DFT results

We ran r2SCAN on strontium scandium chromium oxide (Sr3ScCrO6) (space group R-3c) (face: (0 1 2)) and found that its minimum surface energy among terminations of the (012) plane is 1.39 J m-2 and its (012) work function for the energetically most favorable termination is 3.41 eV.

When Al3O3N (space group R-3m) (face: (0 1 2)) is calculated with r2SCAN+rVV10, the minimum surface energy among terminations of the (012) plane is 1.62 J m-2.